{"compound": "adsorbate-free Ge(100) with buckled Ge-Ge dimers in a p(2×2) arrangement", "system": "F atom (in F2N; bonded to N; one of 2 alike) of reacted NF3 (split into F2N (on Ge) and F (on Ge)), adsorption density 0.78 nm⁻²", "method": "HSE06 ΔSCF on r²SCAN+rVV10 geometries", "remark": "not checked against measurements; other products may be lower; less sure, as electrons probably drifted into a level that the hole pulls down", "F 1s BE shift (reference: F attached to N in NF3 vapor) [eV]": -4.57}
{"compound": "β-Si3N4(0001), surface coverage 6.0 NH2 nm⁻² and 6.0 NH nm⁻²", "system": "reaction N-MoCl4* + NH3 → N-MoCl3(NH2)* + HCl (co-reactant's ligand exchange; following N-H* + MoCl5 → N-MoCl4* + HCl; the grafted Mo is bonded to one N of the surface; one surface proton has also moved), 1.50 nm² supercell", "method": "r²SCAN+rVV10", "zero-point energy correction to the activation energy from the adsorbed state [eV]": -0.16, "ZPE(TS) − ZPE(separated reactants) [eV]": -0.04, "zero-point vibrational energy (ZPVE) correction to the adsorption energy of the reactant before it reacts [eV]": 0.12}
{"compound": "orthorhombic Ru2 Si1", "space_group": "Pnma", "system": "freestanding (001) thin film (t = 0.99 nm), 16 atomic layers thick, Si surface and Ru subsurface layers on each side, 0.24 Å apart before relaxation", "method": "PBEsol on rescaled r²SCAN geometries", "electronic density of states at the Fermi energy, N(E_F) [states/(eV atom)]": 0.800}
{"compound": "the aqueous reaction H2O + SiF2(OH)(OSiF3) → SiF3(OH) + SiF2(OH)2", "system": "undissociated molecules at 1 mol/L in pure water, no explicit solvent", "method": "ωB97M-V/SMD//B3LYP-D4", "remark": "checked against only a few measurements", "Δ_rG(25 °C) [kJ mol⁻¹]": -11.0, "change in electronic energy on reaction [kJ mol⁻¹]": 7.2}
{"compound": "attack by two HF(aq) on the SiN_x model cluster Si(NH2)3-N(SiH3)2 with rupture of the Si–N bond", "system": "with 3 extra water molecules treated explicitly, 1 mol L⁻¹ preassembled etchant, via an associative pathway", "method": "ωB97M-V/C-PCM//B3LYP-D4", "remark": "this method missed its lab check; the change with temperature is unreliable; probably overstates the barrier, as another protonated group would leave first; another path, with a much lower barrier, may be taken instead; ωB97M-V's Si-N barriers are far below those from measured etch rates", "log10 of the per-bond transition state theory rate in s⁻¹ at 80 °C with 1 M preformed etchant complex": 0.9}
{"compound": "gas-phase EI fragmentation pathway CFBr3 + e⁻ → CFBr2 + Br⁺ + 2e⁻", "method": "CCSD(T)//ωB97X-D3(BJ)", "thermodynamic energy threshold E_thr at 0 K [eV]": 14.17}
{"compound": "gaseous IrH2", "system": "name: iridium dihydride", "method": "ωB97M-V//ωB97X-D3(BJ)", "remark": "a ground state's spin is unsure", "Ir 5d character of the excess-electron orbital in the relaxed anion [%]": 61, "Ir 6s character of the excess-electron orbital in the relaxed anion [%]": 34, "weight of the relaxed anion's excess-electron orbital outside the span of the occupied free-atom shells [%]": 5, "RMS radius of the excess-electron orbital in the relaxed anion [angstrom]": 1.7}
{"compound": "the gas-phase reaction GeCl4(py) → GeCl4 + pyridine", "system": "py: pyridine", "method": "r²SCAN-D4//PBE0-D3(BJ)", "remark": "not checked against measurements", "bond dissociation enthalpy (BDE) at 298 K [kJ mol⁻¹]": 15.5}
{"compound": "perovskite SrTiO3 with 1 Ti vacancy and 2 O vacancies in 4 formula units", "system": "lowest arrangement found, stress-free, space group P1, pseudocubic axes a ≤ b ≤ c, single domain at 0 K and fixed strain", "method": "DFT (PBEsol)", "remark": "the same calculation in r2SCAN+rVV10 missed its lab check; functionals disagree on whether it's polar; the cell is polar, so this may be a frozen ferroelectric's response; omits the quantum motion that keeps real SrTiO3 non-polar", "isotropic average of the static dielectric tensor": 45.3, "static dielectric constant along a": 36.1, "static dielectric tensor component ε_bb": 23.1, "c-axis static dielectric constant": 76.6}
{"compound": "bare Co(0001)", "system": "reaction Ru(tmm)(CO)3 → C7H5O3Ru* + H* (by C-H scission; Ru(tmm)(CO)3 = tricarbonyl(trimethylenemethane)ruthenium) at a full inhibitor layer of acetic acid (bound by AcOH → C2H3O2* + ½ H2; 6.8 per nm²), 1.47 nm² cell, gas at 10 Pa", "method": "transition-state theory on rev-vdW-DF2//r²SCAN+rVV10", "remark": "not checked against measurements; an unconfirmed saddle; the inhibitors move aside, over an unknown barrier; with estimated vibrations", "log10 of the surface reaction rate constant relative to the adsorbed state, k in s⁻¹, T = 250 °C": -14.6}
{"compound": "Cu2O(100) with 5.6 bridging OH/nm² (model of native copper oxide)", "system": "reaction C3H9OSi* + H* → C3H10OSi at a full inhibitor layer of (dimethylamino)trimethylsilane (bound by SiMe3(NMe2) + H* → SiC3H9* + C2H7N; 2.8 per nm²), surface cell area 1.43 nm²", "method": "r²SCAN+rVV10", "remark": "an unconfirmed saddle", "QTAIM charge of the reacting H atom at the transition state [e]": 0.62}
{"compound": "bare Mo(110)", "system": "C atom (bonded to 2 H, O and C; one of 4 alike) of intact adsorbed Si(OEt)4, coverage 0.89 per nm²", "method": "RPBE ΔSCF on r²SCAN+rVV10 geometries", "remark": "its lab check passed, but had no case like this; partly dissociated, with a bond stretched by over 18%", "binding energy of the C 1s photoemission line (zero at the Fermi level, calibrated using one measured line) [eV]": 286.36}
{"compound": "gas-phase reaction CH2ICHO → CH2CO + HI", "method": "optB88-vdW//ωB97M-V", "remark": "the same calculation in ωB97M-V missed its lab check on main-group barriers", "single-step activation enthalpy at 298 K [kJ mol⁻¹]": 158.3}
{"compound": "amorphous SiO2 surface bearing 4.1 OH groups per nm²", "system": "reaction O-H* + SiMe3Cl → O-SiMe3* + HCl (first ligand exchange), 1.45 nm² supercell", "method": "r²SCAN+rVV10", "remark": "one patch of a glass that a learned potential made; the reference surface relaxed to a lower form", "Si-O bond length of the newly formed bond in the product [angstrom]": 1.66}
{"compound": "gaseous W(CO)4(N2)", "system": "name: tetracarbonyl(dinitrogen)tungsten", "method": "ωB97X-D3(BJ)", "Hirshfeld charge on W [e]": 0.17, "algebraically smallest Hirshfeld charge of an individual carbon monoxide ligand [e]": -0.12, "most positive Hirshfeld fragment charge of any coordinated CO [e]": -0.03, "Hirshfeld charge on the dinitrogen ligand [e]": 0.08}
{"compound": "4H-SiC", "space_group": "P63mc", "system": "interstitial Au, in its lowest form at each charge", "method": "HSE06 hybrid DFT", "remark": "not checked against measurements", "E_f(strained) − E_f(unstrained) for q = +1 at E_F = E_VBM, hydrostatic ΔV/V_0 = -1.5% [meV]": 387, "E_f(strained) − E_f(unstrained) for q = +1 at E_F = E_VBM, hydrostatic ΔV/V_0 = +1.5% [meV]": -375, "change in defect formation energy at -2% biaxial strain in the (001) plane for charge state +1, with the Fermi level at the VBM [meV]": 1001, "change in defect formation energy at +2% biaxial strain in the (001) plane for charge state +1, with the Fermi level at the VBM [meV]": -797, "E_form(ε = -1%) − E_form(ε = 0), uniaxial σ ∥ [100], q = +1, E_F = E_V, lowest-energy orientation [meV]": 245, "E_form(ε = +1%) − E_form(ε = 0), uniaxial σ ∥ [100], q = +1, E_F = E_V, lowest-energy orientation [meV]": -146}
{"compound": "non-polar orthorhombic (Pbcn) HfO2 with Ta on 6.25% of the cation sites and N on 3.12% of the anion sites", "system": "stress-free, one quasi-random Hf30Ta2O62N2 cell", "method": "DFT (PBEsol)", "remark": "not checked against measurements", "energy referenced to the polar Pca21 structure [meV per formula unit]": 54.6}
{"compound": "gas-phase reaction InMe2(OtBu) → InMe2 + OtBu", "method": "r²SCAN-D4//PBE0-D3(BJ)", "remark": "not checked against measurements", "bond dissociation enthalpy (BDE) at 298 K [kJ mol⁻¹]": 316.8}
{"compound": "bare Ru(0001) versus amorphous HfO2 with 6.7 OH per nm²", "system": "initial uptake of tetrakis(dimethylamido)hafnium after the inhibitor iodoethane (100 Pa; a layer with a one-molecule gap in each cell wherever it stays), precursor at 10 Pa", "method": "transition-state theory on r²SCAN+rVV10 (no better than guessing on published processes)", "remark": "this method missed its lab check on sticking probabilities; first steps on ideal surfaces, not a film's selectivity; one patch of a glass that a learned potential made; this approach missed its lab check on selectivity; uptake on HfO2 may be too low; uptake on Ru(0001) may be too high", "lg of the substrate-to-substrate uptake rate ratio, Ru(0001) divided by HfO2, T = 150 °C": -0.8, "lg of the substrate-to-substrate uptake rate ratio, Ru(0001) divided by HfO2, T = 250 °C": -2.4}
{"compound": "2H-WSe2", "space_group": "P63/mmc", "system": "Nb on W's site, in the growth that favours it most, with chemical potentials relative to the elements of -1.6 eV for Nb and -0.42 eV for W", "method": "r²SCAN+rVV10 with HSE06 band edges + a hydrogenic model with r²SCAN's band mass", "remark": "not checked against measurements", "E_f(q = 0, E_F = E_VBM) [eV]": 0.26}
{"compound": "O-precovered Ru(0001) (0.25 ML, hcp sites, 2×2)", "system": "surface Ru atom (bonded to 9 Ru, and to Cl of the adsorbate; 1.2 Å below the adsorbate-free surface's top heavy atom; one of 2 alike) beside intact adsorbed HfCp2Cl2, adsorption density 0.99 nm⁻²", "method": "r²SCAN+rVV10", "d_min(Ru–Ru) [angstrom]": 2.58, "upper end of the Ru–Ru bond-length range [angstrom]": 2.74, "substrate–adsorbate bond distance d(Ru–Cl) [angstrom]": 2.48}
{"compound": "Si0.5Ge0.5(100)-(2×1):H with one H per dimer atom", "system": "surface Ge atom (bonded to H, 2 Si and Ge; level with the surface's top heavy atom; one of 2 alike)", "method": "r²SCAN ΔSCF on r²SCAN+rVV10 geometries", "remark": "one random arrangement of the alloy; a 3p hole stands in for the 3d one", "binding energy E_b of the germanium 3d5/2 level with respect to the vacuum level on a scale anchored to one measured peak [eV]": 33.84, "binding energy offset of the germanium 3d5/2 photoemission peak from the substrate's own peak [eV]": 0.21, "initial-state contribution to the Ge 3d5/2 core-level shift relative to the substrate peak [eV]": 0.00, "final-state component of the Ge 3d5/2 CLS (referenced to the substrate line) [eV]": 0.21}
{"compound": "silicon (Si)", "space_group": "Fd-3m", "system": "ordered alloy with Ge substituting for 1 of 2 Si atoms, SiGe (F-43m), uncharged cell, pure shear stress on (111) along [11-2], other stresses zero", "method": "RPBE", "remark": "not checked against measurements; earlier instabilities weren't tested", "theoretical shear strength at the first true-stress peak [GPa]": 6.55, "engineering shear strain at peak shear stress [%]": 29.9, "solute-induced relative change in the ideal shear strength (ISS) of the host [%]": -16.0}
{"compound": "low-density amorphous structure of InGaZnO4 at 5.24 grams per cubic centimetre", "system": "H atom (of a hydroxyl; nearest O at 0.984 and 2.06 Å; its O has Ga at 1.96 Å (which has 4 O), Zn at 2.04 Å (5 O), In at 2.52 Å (6 O)) at interstitial H (charge +1; as a hydroxyl; nearest metals Ga at 2.4 Å, Zn at 2.5 Å, In at 2.9 Å, Zn at 2.9 Å and Zn at 3.0 Å)", "method": "HSE06 on r²SCAN geometries", "remark": "such values missed their lab check, which had only other elements; a learned potential made the glass; includes a lasting rearrangement of the glass", "²H quadrupole coupling constant C_Q [MHz]": 0.240, "η_Q": 0.04}
{"compound": "monoclinic HfO2", "space_group": "P21/c", "system": "W on Hf's site, charge +2", "method": "r2SCAN meta-GGA", "d(W–O) to the closest O atom [angstrom]": 1.87, "radial force constant of the shortest W–O pair [eV/Å²]": 15.8, "2nd shortest W-O interatomic distance around W [angstrom]": 1.89, "W–O stretching force constant for the 2nd nearest O atom [eV/Å²]": 12.0, "W–O distance (3rd nearest O atom) [angstrom]": 1.97, "W–O bond-stretching force constant k (3rd closest O atom) [eV/Å²]": 8.1}
{"compound": "reaction IrCp(CO)2* → IrCp(CO)* + CO* on Ir(211)", "method": "harmonic transition-state theory on RPBE//rev-vdW-DF2", "remark": "a pose with a barely broken bond is lower; it probably has a faster way to split", "lg(k_fwd/s⁻¹) at 200 °C": 12.9, "lg(k_fwd/s⁻¹) at 300 °C": 13.0, "lg(k_fwd/s⁻¹) at 400 °C": 13.0}
{"compound": "cubic nickel monoaluminide (NiAl)", "space_group": "Pm-3m", "system": "1/2[1-11](110) slip, ε_zz = −3% (z ∥ plane normal), enthalpy at the corresponding fixed σ_zz", "method": "RPBE on r²SCAN geometries", "remark": "not checked against measurements", "unstable stacking fault energy γ_usf with in-plane relaxation also allowed [mJ/m²]": 821}
{"compound": "cubic Sc2O3", "space_group": "Ia-3", "system": "interstitial As", "method": "DD-RSH-CAM", "remark": "a lower state may be missing; the guest may have taken a host atom's site; a further charge may be stable; this method missed its lab check", "lowest stable charge state [e]": -3}
{"compound": "bulk InAs (F-43m) in which Ge substitutes for 6.25% of the As (N_Ge = 1.1×10²¹ cm⁻³)", "system": "neutral dopants in a periodic supercell, lattice constants fixed at the undoped r2SCAN+rVV10 values, without SOC", "method": "LAK on r²SCAN geometries", "remark": "the same calculation in HSE06 missed its lab check", "calculated energy gap change due to doping, between the band edges of host character [eV]": -0.061}
{"compound": "Si(001)/SiO2 interface, model 3", "system": "Si dangling bond (backed by three Si, a centre of the Pb family) with B in place of the Si near the interface, 0.9 Å deep in Si, measured from interface 1", "method": "HSE06 hybrid DFT", "remark": "one site in one model; not checked against measurements", "passivation reaction energy (negative if exothermic) exchanging atoms with α-rhombohedral B and Si (Fermi level at mid-gap of Si) [eV]": 0.04}
{"compound": "oxidative addition reaction Rh(Me-amd)(CO)(g) + SiH4(g) → RhH(Me-amd)(SiH3)(CO)(g)", "system": "Me-amd: N,N'-dimethylacetamidinate", "method": "ωB97M-V//ωB97X-D3(BJ)", "remark": "this method missed its lab check on transition metals' reaction enthalpies; the bond is only partly broken in the product", "enthalpy of reaction at 298 K [kJ mol⁻¹]": -155.1, "ΔG of reaction at 100 °C and 1 bar [kJ mol⁻¹]": -98.8, "ΔG of reaction at 200 °C and 1 bar [kJ mol⁻¹]": -83.5, "ΔG of reaction at 300 °C and 1 bar [kJ mol⁻¹]": -68.4, "ΔG of reaction at 400 °C and 1 bar [kJ mol⁻¹]": -53.4}
{"compound": "SiO2 on the polar planes of SiC (4H polytype)", "system": "Si atom (bonded to 1 O at 1.61 Å and 3 C at 1.84 to 1.98 Å; 2.2 Å from the defect's centre; 0.2 Å into the 4H-SiC from the interface at the C face (000-1) of 4H-SiC) at interstitial C (charge +2; 2.3 Å into the 4H-SiC from the interface at the C face (000-1) of 4H-SiC) in a stack", "method": "HSE06 hybrid DFT", "remark": "one small model of the interface", "ground-state intrinsic atomic orbital charge q_IAO of Si [e]": 1.37}